First-principles data

1. tetragonal (P42/nmc) ZrO2 with Ni on 9.38% of the cation sites and compensating vacancies on 4.69% of the O sites, stress-free, one quasi-random Zr29Ni3O61 cell: DFT-LDA (remark: not checked against measurements) short lattice constant of the pseudocubic cell 5.011 angstrom, intermediate-length cell edge in the pseudocubic setting 5.043 angstrom, longest edge of the pseudocubic cell 5.050 angstrom
2. TaC [Fm3̄m], copper diffusion by exchange with a vacancy, C-site species + V_C pair, chemical-potential range cut off by elemental precipitation or spontaneous vacancies, stability against other compounds not imposed: r²SCAN (remark: this method missed its lab check; diffusion in real samples may be far faster) Q with thermal equilibrium vacancies (Ta-rich limit) 2.74 eV, Q with thermal equilibrium vacancies (C-rich limit) 3.38 eV